| compound | case | functional | remark | energy relative to the start at s = 0.28 Å [meV per 5-atom cell] | energy relative to the start at s = 0.56 Å [meV per 5-atom cell] | energy relative to the start at s = 0.86 Å [meV per 5-atom cell] | energy relative to the start at s = 1.15 Å [meV per 5-atom cell] | energy relative to the start at s = 1.42 Å [meV per 5-atom cell] | energy relative to the start at s = 1.76 Å [meV per 5-atom cell] |
|---|---|---|---|---|---|---|---|---|---|
| monolayer of Al$_{2}$S$_{2}$Se adopting the α-In$_{2}$Se$_{3}$ structure, layer sequence S–Al–Se–Al–S from top to bottom | uniform polarization reversal at fixed lattice, starting with the fourfold metal below and sixfold above, s is the path length over all atoms | r2SCAN+rVV10 | not checked against measurements | 8.4 | 27.6 | 52.3 | 73.1 | 80.3 | 70.2 |